First-principles data

WPtCu(100) surface [P4/nmm, No. 129], t_film = 5.5 Å / BEEF-vdW / mean density of states in a window of roughly ±0.2 eV centred on EF: 0.638 states/eV per atom
TaMnCo2(110) surface [Fm-3m, No. 225], t_film = 8.3 Å / vdW-DF-C09 / mean density of states in a window of roughly ±0.2 eV centred on EF: 0.849 states/eV per atom / spin polarization P close to the Fermi level: -3.77 % / maximum site-projected spin moment: 3.528 μB
NbRhNi2(001) surface [Pmmn, No. 59], t_film = 9.2 Å / r2SCAN / mean density of states in a window of roughly ±0.2 eV centred on EF: 0.754 states/eV per atom
Rh5Pd [P4/mmm], (101) surface, 10.4 Å film / r²SCAN+SOC / mean density of states in a window of roughly ±0.2 eV centred on EF: 1.500 states/eV per atom